DFT results

aluminum tantalate (AlTaO₄) (space group C2/m), v_Ta / r2SCAN with HSE06 band edges / N_unpaired (q = -4) 1 / N_unpaired (q = -5) 0.00
SnNb2O6 (space group C2/c), W on Nb's site / r2SCAN with HSE06 band edges / N_unpaired (q = +1) 0.00 / N_unpaired (q = 0) 1